First-principles data

formula, space group, system, method, remark, magnetization M [μB per atom]
NbVO4, #109, "(110) facet, 9.4 Å film", r2SCAN meta-GGA, -, 0.33
MnNiCl4, -, sheet, r2SCAN meta-GGA, -, 1.17
rutile VO2, P42/mnm, "(100) surface, 6.8 Å film", DFT (PBE), -, 0.33
SnMnBa2O6, #164, -, AM05+U, -, 0.30
GeCrTe3, R-3, "sheet, 2 layers", r²SCAN+D3(BJ), -, 0.60
NbTiO4, -, "(100) slab, about 10 Å thick ({110} on the underlying tetragonal axes), with Se for the outermost O", DFT (PBE), -, 0.06
calcite-type nickelous carbonate, -, -, DFT (PBE), not the ground state, 0.40
Mn2NiO3, P-3m1, "(10-10) surface, 5.3 Å film", DFT (PBEsol), -, 1.62
MnS2, Pa-3, "(001) surface, 5.4 Å film", r2SCAN meta-GGA, -, 1.00
nickel thiogallate (NiGa2S4), #164, "2D sheet, 2 layers", LDA (VWN)+U, not the ground state, 0.29
ReAgLiI6, #146, -, DFT-LDA, -, 0.33
NiCo2Fe3, #65, "(100) facet, 7.8 Å film", DFT (PBE), -, 2.11
Sn2Cr, #181, "(0001) facet, 7.4 Å film", DFT-LDA, -, 0.98
SnCoNa2O4, #12, "(010) facet, 4.7 Å film", DFT (PBE), -, 0.46
FeB, Cmcm, "(001) surface, 10.3 Å film", r2SCAN meta-GGA, -, 0.95
full-Heusler Fe2MnSi, -, "(110) facet, 5.8 Å film", DFT (PBEsol), doubtful, 0.41